Simulation summary

AgBiIn in Immm, orthorhombic, (100) slab, film 6.2 angstroms in thickness / GGA-PBEsol / calculated bandgap: 0.00 eV
C$_2$Cr$_2$MoNb in P4mm, tetragonal, (110) slab, film 6.5 angstroms in thickness / TM / density of electronic states g(E) within roughly 0.2 eV on either side of the Fermi level: 0.731 states/eV per atom
GeIr$_2$Mg$_4$Si in P$\bar{6}$m2, hexagonal, antimony atom occupying a germanium lattice site, 1 out of 4 / MS-B86bl / density of electronic states g(E) within roughly 0.4 eV on either side of the Fermi level: 0.234 states/eV per atom
Al$_2$CuSe$_4$ in I$\bar{4}$2m, tetragonal, (101) slab, film 19.1 angstroms in thickness / PET-OMat-S (machine-learned potential) / surface energy per unit area: 0.53 J/m2